Compound, Space group, System, Functional, Remark, Result
SiF3CH3(a) → CH3(a) + SiF3(a) on the iridium (111) surface, -, -, r2SCAN+rVV10//rev-vdW-DF2, not checked against measurements, ΔE_r (each adsorbed species calculated separately) -0.91 eV
LaPdIn2, "Cmcm, #63", "structure optimized with r2SCAN, axes chosen so that b > c > a", r2SCAN + spin-orbit coupling, -, "resistivity–mean free path product for transport along a, constant-λ approximation 18.1 ×10⁻¹⁶ Ω m²; b-axis ρ₀λ figure of merit in the constant-mean-free-path approximation 17.6 ×10⁻¹⁶ Ω m²; ρ₀λ product along c (constant mean free path approximation) 18.9 ×10⁻¹⁶ Ω m²; ρλ product (constant mean free path, from the direction-averaged conductivity) 18.2 ×10⁻¹⁶ Ω m²"